Computed values

## fluorinated bixbyite In2O3(111), with 10.1 F per nm², recoil ejection of InF from the surface, kick along the outward normal to the group InF as a whole with ligands that it shared with its neighbours, which has 2 In-O, 3 In-F and 1 F-In bonds to the surface and whose In lies 1.32 Å below the highest atom, 1.78 nm² cell at 0 K
DFT (r2SCAN) results
mean partial charge from Bader analysis on the fluorine attached to it before momentum transfer: -0.75 e
mean partial charge from Bader analysis on the indium attached to it before momentum transfer: 2.02 e
mean partial charge from Bader analysis on the oxygen attached to it before momentum transfer: -1.25 e